First-principles data

Calculations on NdCu3Se2S in Pnma with HSE06+D3 yield a formation enthalpy of -0.96 eV atom⁻¹.
With r²SCAN, we obtain for MgSc8(SH)6Se2S8 in C2 a formation enthalpy of -1.51 eV atom⁻¹.